Computed values

crystal; space group; case; method; remark; result
SnGe6S3Te4; Cm, #8; -; PBEsol; -; "unit cell dimension a 7.190 Å; unit-cell parameter b 27.22 Å; c-axis lattice parameter 4.215 Å"
AuCu2In4 (100) surface; C2/m, #12; 7.1 Å thick layer; PBEsol; -; surface formation energy 1.0 J m⁻²
ScVB4 (11-20) surface; P6/mmm, #191; 7.6 Å thick layer; PBEsol; -; work function φ 4.6 eV
Sn2ZnO3; Pmn21, #31; -; HSE12; -; calculated lowest direct bandgap 2.070 eV
ScAuZnAl (110) surface; F-43m, #216; 9.1 Å thick layer; HSE06; -; DOS within ~0.2 eV of EF 0.340 states/eV per atom
Ba4Sr4Ca5; P-1, #2; neutral strontium on the calcium site (next to 4 Ba and 8 Ca), vs. pure elements, 26 atoms/cell; PET-OMat-S (machine-learned potential); -; formation energy 0.0 eV
RbAlSbH; R3m, #160; neutral missing antimony atom, vs. pure elements, 32 atoms/cell; PET-OMat-S (machine-learned potential); -; formation energy 3.0 eV
CaLaAgSi3; Fmmm, #69; gallium on the silicon site (site 1 of 2), 1 of 12 replaced; PBEsol; -; substitution energy 0.1 eV
wurtz-stannite Cu2FeSiS4; -; indium on the silicon site, 1 of 4 replaced; r2SCAN+rVV10; doubtful: the moment doesn't fit the electron count, so bands are partly filled on this k-mesh; "total magnetic moment per cell 16.85 μB; largest atomic spin magnetic moment 3.381 μB"
BaCaPb; Pnma, #62; tin on the lead site, 1 of 8 replaced; vdW-DF-cx; -; "calculated largest energy gap near the Fermi level 0.365 eV; calculated E_gap (HOMO-LUMO) 0.365 eV"
Ge5Si; P21; neutral Ge vacancy (site 2 of 5), 24-atom cell, Si-rich; HSE06; doubtful: it includes the strain energy of another functional's geometry; formation energy 3.3 eV
2H-CuAlO2; -; phosphorus on the oxygen site, 1 of 16 replaced; WC; -; "total magnetic moment per cell 1 μB; largest atomic spin magnetic moment 0.419 μB"
BaBiO3; P-1, #2; antimony on the bismuth site (site 2 of 2), 1 of 6 replaced; OFR2; -; DOS within ~0.4 eV of EF 0.038 states/eV per atom
Bi2S3O12; C2/c, #15; silver on the bismuth site, 1 of 4 replaced; PBEsol+D3; -; "calculated largest energy gap near the Fermi level 3.361 eV; calculated E_gap (HOMO-LUMO) 0.154 eV"
Ba2Ti13O22; Cmce, #64; -; r2SCAN+D3(BJ)-ATM; -; formation energy -3.3 eV/atom
AgAl4; C2/m; Ge substituting for Al, 1 in 24; PBEsol; -; DOS within ~0.4 eV of EF 0.367 states/eV per atom
HfTi2ZrO; P4/mmm, #123; -; PBEsol+DMFT; -; "highest long-lived on-site d-electron moment in the paramagnetic (PM) phase 0.153 μB; maximum instantaneous local moment of a d shell 1.607 μB; quasiparticle mass enhancement 1/Z 1.141"
K2Ni3Se4 (010) surface; Fddd, #70; 5.2 Å thick layer; PBEsol; -; work function φ 3.4 eV
Nb2Fe3Co; R-3m, #166; manganese on the cobalt site, 1 of 4 replaced; SevenNet-l3i5 (machine-learned potential); -; substitution energy 0.0 eV
SrHfPt (100) surface; P4/nmm, #129; 7.0 Å thick layer; MS0; doubtful: it includes the strain energy of another functional's geometry; surface formation energy 1.2 J m⁻²
Mg2Zn2S3Se; R3m, #160; -; EV93; -; "calculated largest energy gap near the Fermi level 2.682 eV; calculated E_gap (HOMO-LUMO) 2.682 eV"
Ca4Co4B3C; I4mm, #107; -; r2SCAN; -; "DOS within ~0.4 eV of EF 0.448 states/eV per atom; ΔE_mix vs. P4/nmm CaCoC and P4/nmm CaCoB 4.156 meV atom⁻¹"
IrZnGa4; I4/mcm, #140; -; LDA; -; DOS within ~0.4 eV of EF 0.423 states/eV per atom
quadruple perovskite CeMn4Cu3O12; -; iron on the copper site, 1 of 6 replaced; PBEsol; -; "DOS within ~0.4 eV of EF 0.688 states/eV per atom; electron spin polarization in an energy window around EF -13.96 %; total magnetic moment per cell 22.77 μB; largest atomic spin magnetic moment 2.336 μB"
In3GaSe4; P-6m2, #187; phosphorus on the selenium site (site 1 of 4), 1 of 24 replaced; DSH; doubtful; total magnetic moment per cell 1 μB
Zr4SnC2Se; P-6m2, #187; neutral selenium on the carbon site, vs. pure elements, 32 atoms/cell; BLYP; doubtful: it includes the strain energy of another functional's geometry; formation energy 2.4 eV
Hf3MnN (110) surface; Cmcm, #63; 9.3 Å thick layer; r2SCAN; doubtful; "DOS within ~0.2 eV of EF 0.623 states/eV per atom; electron spin polarization in an energy window around EF -0.78 %; largest atomic spin magnetic moment 3.973 μB"
AlB2-type TiB2; -; cadmium on the titanium site, 1 of 8 replaced; r2SCAN; -; DOS within ~0.4 eV of EF 0.174 states/eV per atom
HfPdCu; I4mm; (100) surface, 8.4 Å film; AM05; -; work function φ 3.6 eV
EuNiSi2 (001) surface; Cmcm, #63; 6.0 Å thick layer; PBEsol; not the ground state; net magnetization 1.7 Bohr magnetons per atom
CrIr2Rh; Ama2, #40; -; PET-OMat-S (machine-learned potential); -; bulk modulus B0 275 GPa
Na2ZrCl6; R-3, #148; 2D form, 1 ML; rVV10; doubtful; harmonic average of the effective mass of holes over crystal directions 5.493 m_e